Calculated properties

| crystal | symmetry | system | method | remark | result |
|---|---|---|---|---|---|
| ordered Na0.5Rb0.5LaO2 | P-6m2 | - | DFT-PBEsol | doubtful | hole mass (harmonic mean over directions) 1.959 m_e |
| C4H6N2S2Sn | Pmmn | at 1 gigapascals | rVV10 | doubtful | hole mass (harmonic mean over directions) 3.231 m_e |
| Al4SnSiSe2 | I-4 | - | mBEEF | - | hole mass (harmonic mean over directions) 0.526 m_e |
| KPF6 | R-3 | +5.4% shear strain between [0001] and [11-20] | DFT-r2SCAN | - | hole mass (harmonic mean over directions) 6.642 m_e; energy relative to the unstrained cell 1.005 meV/atom; shear stress 0.469 GPa |
| NaNCO | R3m | -1.2% equibiaxial strain in (0001) | TASK | - | hole mass (harmonic mean over directions) 2.732 m_e |
| MgSn2Se3 | C2/m | C2/m site ordering | DFT-PBEsol | doubtful: the gap is so narrow that the bands may be inverted | hole mass (harmonic mean over directions) 0.209 m_e |
| pyrite-type platinum pernitride | - | - | DFT (LDA) | - | hole mass (harmonic mean over directions) 0.276 m_e |
| Hg3GeO4 | P1 | - | DFT (LDA) | - | hole mass (harmonic mean over directions) 1.175 m_e |
| InAl2P2Sb | Cm | - | vdW-DF-cx | doubtful | hole mass (harmonic mean over directions) 0.217 m_e |
| naphthalene (C10H8) | - | at 0.5 gigapascals | r²SCAN+rVV10 | - | hole mass (harmonic mean over directions) 2.071 m_e |
| CuInHf2O6 | R3 | - | DFT (LDA) | doubtful | hole mass (harmonic mean over directions) 4.415 m_e |
| MoSeTe | Cm | -1% equibiaxial strain in (100) | r²SCAN+rVV10 | doubtful | hole mass (harmonic mean over directions) 1.377 m_e |